{"formula": "Zr4In2N", "sg": "I41/amd", "xc": "HSE06", "calculated band-gap energy [eV]": 0.00}
{"formula": "La3ZnO6", "sg": "Cmc21, orthorhombic", "case": "V_La⁰ defect (site 1 of 2), periodic cell with 40 atoms", "xc": "r²SCAN+SOC", "mean density of states in a window of roughly ±0.4 eV centred on EF [states/eV per atom]": 0.890}
{"formula": "NbVInC", "sg": "P-3m1, trigonal", "xc": "OFR2", "mean density of states in a window of roughly ±0.4 eV centred on EF [states/eV per atom]": 0.586}
{"formula": "Ba2HfSe4", "sg": "I4/mmm", "xc": "PET-OMAD-S (machine-learned potential)", "lowest optical phonon frequency at Γ (imaginary shown as negative) [1/cm]": 31.66}
{"formula": "Ti3S5Te", "sg": "P3m1, trigonal", "case": "O_i⁰ defect, periodic cell with 36 atoms", "xc": "rVV10", "mean density of states in a window of roughly ±0.4 eV centred on EF [states/eV per atom]": 0.397}
{"formula": "Ni3Cu", "sg": "Imm2", "xc": "HSE06", "calculated band-gap energy [eV]": 0.00}
{"formula": "CoPdSi4", "sg": "R-3m", "case": "(11-20) surface, 5.8 Å film", "xc": "PBEsol", "remark": "doubtful: the cell's symmetry or starting geometry may have kept it from a lower structure", "mean density of states in a window of roughly ±0.2 eV centred on EF [states/eV per atom]": 0.528}
{"formula": "Sc2AgAl2", "sg": "P4/mbm", "case": "neutral Al interstitial, 30-atom cell, from the pure elements", "xc": "PBEsol", "formation energy E_f [eV]": -0.39}